According to LDA, TaTiGeSi3 (C2) has a formation energy of -0.56 eV/atom.
According to OFR2, Y₂AgAl₇ (P4̄m2, No. 115) has a formation energy of -0.32 eV/atom.